First-principles data

Task: estimate the PBE0-D3(BJ)//ωB97X-D3(BJ) result for the gas-phase ion-pair formation e⁻ + Ga(EtCp)Me2 → GaMe2⁺ + EtCp⁻ + e⁻ (remark: not checked against measurements).
Answer: thermochemical threshold energy at 0 K 7.15 eV

Q: What does r²SCAN-D4//ωB97X-D3(BJ) give for the gas-phase ion-pair formation e⁻ + AlMe2(OSiH3) → AlMe2⁺ + SiH3O⁻ + e⁻ (remark: not checked against measurements)?
A: The thermochemical threshold energy at 0 K is 8.82 eV.

Q: What does PBE0-D3(BJ)//ωB97X-D3(BJ) give for electron-impact dissociative attachment of CrF<sub>2</sub> gas forming CrF and F⁻ (remark: not checked against measurements)?
A: The thermochemical threshold energy at 0 K is 1.75 eV.

Task: estimate the B2GP-PLYP-D3(BJ)//ωB97X-D3(BJ) result for the gas-phase dissociative electron attachment e⁻ + SiCl3(NEtMe) → SiCl2(NEtMe)⁻ + Cl (remark: not checked against measurements).
Answer: thermochemical threshold energy at 0 K 2.46 eV

Q: What does CCSD(T)//ωB97X-D3(BJ) give for the gas-phase dissociative ionization e⁻ + TiCpMe2 → TiCpMe⁺ + CH3 + 2 e⁻ (remark: not checked against measurements)?
A: The thermochemical threshold energy at 0 K is 8.86 eV.

Q: What does PBE0-D3(BJ)//ωB97X-D3(BJ) give for the gas-phase dissociative electron attachment e⁻ + MoCp2(OH)2 → MoCp2(OH)⁻ + OH (remark: not checked against measurements)?
A: The thermochemical threshold energy at 0 K is 2.18 eV.

Q: What does PBE0-D3(BJ)//ωB97X-D3(BJ) give for the dissociative (e,2e) reaction of gas-phase PtI<sub>4</sub> leading to atomic I and rearranged PtI<sub>3</sub>⁺ (remark: not checked against measurements; a ground state's spin is unsure)?
A: The thermochemical threshold energy at 0 K is 9.93 eV.

Q: What does ωB97M-V//ωB97X-D3(BJ) give for the gas-phase dissociative ionization e⁻ + ZrF3Cl → ZrF2Cl⁺ + F + 2 e⁻ (remark: not checked against measurements)?
A: The thermochemical threshold energy at 0 K is 14.53 eV.

Task: estimate the B2GP-PLYP-D3(BJ)//ωB97X-D3(BJ) result for the gas-phase dissociative electron attachment e⁻ + NbMe4 → NbMe3⁻ + CH3 (remark: not checked against measurements).
Answer: thermochemical threshold energy at 0 K 2.22 eV

Q: What does B2GP-PLYP-D3(BJ)//ωB97X-D3(BJ) give for the gas-phase dissociative ionization e⁻ + YCl3(SMe2) → YCl3 + Me2S⁺ + 2 e⁻ (remark: not checked against measurements)?
A: The thermochemical threshold energy at 0 K is 9.91 eV.

Task: estimate the ωB97M-V//ωB97X-D3(BJ) result for the gas-phase dissociative ionization e⁻ + SiCl2(NMe2)2 → SiCl(NMe2)2 + Cl⁺ + 2 e⁻ (remark: not checked against measurements).
Answer: thermochemical threshold energy at 0 K 18.01 eV

Task: estimate the PBE0-D3(BJ)//ωB97X-D3(BJ) result for the gas-phase dissociative electron attachment e⁻ + GaCl2(NSi2H6) → GaCl(NSi2H6) + Cl⁻ (remark: not checked against measurements).
Answer: thermochemical threshold energy at 0 K 0.69 eV

Q: What does ωB97M-V//ωB97X-D3(BJ) give for e + RhH(CO) → CO + RhH+ + 2e (dissociative ionization, gas phase) (remark: not checked against measurements; unsure, as CCSD(T) disagrees)?
A: The thermochemical threshold energy at 0 K is 10.06 eV.

Q: What does ωB97M-V//ωB97X-D3(BJ) give for the gas-phase dissociative ionization e⁻ + SiMe3(OiPr) → SiMe2(OiPr) + CH3⁺ + 2 e⁻ (remark: not checked against measurements)?
A: The thermochemical threshold energy at 0 K is 13.80 eV.

Task: estimate the r²SCAN-D4//ωB97X-D3(BJ) result for the gas-phase ion-pair formation e⁻ + tBuOH → CH3C(CH2)(CH3)OH⁺ (rearranged) + H⁻ + e⁻ (parent molecule: tert-butanol) (remark: not checked against measurements).
Answer: thermochemical threshold energy at 0 K 9.33 eV

Task: estimate the B2GP-PLYP-D3(BJ)//ωB97X-D3(BJ) result for the gas-phase dissociative ionization e⁻ + Ir(MeCp)(C2H4)2 → Ir(MeCp)(C2H4)⁺ + C2H4 + 2 e⁻ (remark: not checked against measurements).
Answer: thermochemical threshold energy at 0 K 8.94 eV

Task: estimate the CCSD(T)//ωB97X-D3(BJ) result for the gas-phase dissociative ionization e⁻ + RhCl2(NH2) → RhCl(NH2) + Cl⁺ + 2 e⁻ (remark: not checked against measurements; some of this molecule's thresholds have a large triples correction; a ground state's spin is unsure).
Answer: thermochemical threshold energy at 0 K 15.84 eV

Task: estimate the CCSD(T)//ωB97X-D3(BJ) result for the ionizing collision of an electron with a free CHF<sub>2</sub>CF<sub>2</sub>CH<sub>2</sub>F molecule producing CHF<sub>2</sub>CF<sub>2</sub>CH<sub>2</sub> + F⁺ + 2e (parent molecule: 1,1,2,2,3-pentafluoropropane).
Answer: thermochemical threshold energy at 0 K 21.99 eV

Task: estimate the PBE0-D3(BJ)//ωB97X-D3(BJ) result for the gas-phase dissociative electron attachment e⁻ + V(OMe)4 → V(OMe)3 + OCH3⁻ (remark: not checked against measurements).
Answer: thermochemical threshold energy at 0 K 1.98 eV

Q: What does ωB97M-V//ωB97X-D3(BJ) give for the gas-phase ion-pair formation e⁻ + InCl(OH)2 → InCl(OH)⁺ + OH⁻ + e⁻ (remark: not checked against measurements)?
A: The thermochemical threshold energy at 0 K is 9.70 eV.

Task: estimate the r²SCAN-D4//ωB97X-D3(BJ) result for the gas-phase dissociative ionization e⁻ + GeMe2(tBu) → GeMe(tBu) + CH3⁺ + 2 e⁻ (remark: not checked against measurements).
Answer: thermochemical threshold energy at 0 K 12.28 eV

Task: estimate the PBE0-D3(BJ)//ωB97X-D3(BJ) result for the gas-phase dissociative electron attachment e⁻ + AlF3(thf) → AlF2(thf)⁻ (as loosely held pieces) + F (thf: tetrahydrofuran) (remark: not checked against measurements).
Answer: thermochemical threshold energy at 0 K 5.76 eV

Task: estimate the PBE0-D3(BJ)//ωB97X-D3(BJ) result for the gas-phase dissociative ionization e⁻ + BMe2(NH3) → BMe2 + NH3⁺ + 2 e⁻ (remark: not checked against measurements).
Answer: thermochemical threshold energy at 0 K 10.91 eV

Task: estimate the ωB97M-V//ωB97X-D3(BJ) result for the gas-phase dissociative electron attachment e⁻ + GeMe3(OiPr) → GeMe2(OiPr)⁻ + CH3 (remark: not checked against measurements).
Answer: thermochemical threshold energy at 0 K 1.80 eV